Computed values

compound & space group & case & theory & remark & result & experiment \\
\hline
CoAl & P2$_1$3, #198 & using the PtAl cell parameters & MS2 & - & computed band gap 0.00 eV & unstrained CoAl (Pm-3m): band gap = 0 eV (metallic, no gap) \\
Fe$_5$Ir & Amm2, #38 & - & DFT (PBEsol) & doubtful & longest center-to-vertex distance in the Fe coordination polyhedron 2.618 Å & - \\
CuAgGa$_4$As$_2$Te$_4$ & C222, #21 & - & HSEsol & - & computed min. direct gap 0.639 eV & - \\
Mo2Re2S5TeSe2 & Pm & +1.5% uniaxial strain along [100] & rVV10 & - & average volume per atom 20.2 A^3/atom & - \\
PtPd3Fe4 & I4/mmm & - & PBEsol+SOC & - & net magnetization 1.61 μ_B/atom & - \\
CdSiCl$_6$ & R-3, #148 & - & hybrid DFT (HSE06) & - & computed min. direct gap 3.820 eV; Hill shear modulus 15.69 GPa; Young's modulus (Voigt–Reuss–Hill average) 39.97 GPa; second-order elastic constant C$_{11}$ 44.49 GPa; second-order elastic constant C$_{12}$ 13.94 GPa; second-order elastic constant C$_{13}$ 22.11 GPa & - \\
Mo$_2$Ru$_3$Ni$_3$ & P-6m2, #187 & - & DFT (r2SCAN) & - & E$_f$ -0.02 eV/atom & - \\
Ca$_2$TeCl$_2$ & P-3m1, #164 & - & HSE06+D3(BJ) & - & average volume per atom 26.8 A^3/atom & - \\